DFT results

When gaseous PCl2(hmds) (hmds: bis(trimethylsilyl)amido) is calculated with PBE0-D3(BJ), the dipole moment is 3.60 D, the HOMO energy is -7.17 eV, the calculated HOMO-LUMO gap is 6.50 eV, the zero-point energy is 614.5 kJ/mol, the standard entropy at 298 K is 595 J/(mol K) and the harmonic wavenumber of the strongest infrared band is 986 cm-1.
When gaseous CF3CH=CHCF3 (name: (E)-1,1,1,4,4,4-hexafluoro-2-butene) is calculated with ωB97M-V without VV10//ωB97X-D3(BJ), the dipole moment is 0.00 D and the mean static electronic polarizability is 8.23 Å³.